Computed values

We ran r²SCAN on Mn2FeB2 [#127] (remark: doubtful; without LO-TO splitting) and found that its maximum zone-center phonon frequency (no LO-TO splitting) is 702 cm-1.